{"compound": "gallium phosphide (GaP)", "space_group": "P63mc", "system": "I3 (T2) stacking fault on (0001)", "method": "r2SCAN", "remark": "not checked against measurements", "fault energy [mJ/m²]": -55.0, "fault energy before relaxation [mJ/m²]": -52.9}
{"compound": "cadmium sulfide (CdS)", "space_group": "F-43m", "system": "extrinsic stacking fault on (111)", "method": "r2SCAN", "remark": "not checked against measurements", "fault energy [mJ/m²]": -11.6, "fault energy before relaxation [mJ/m²]": -11.5}